Nb_5 cluster on α-cristobalite SiO2(101) functionalized with F at 4.9 per nm², lowest form found, unreacted with the surface
functional: rev-vdW-DF2
remark: the same calculation in r2SCAN+rVV10 missed its lab check; rests on an intact structure that is metastable against reacting with the surface; the program warned about an electronic state
per-atom atomisation energy of the adsorbed cluster into gas-phase atoms, leaving the clean slab: 4.56 eV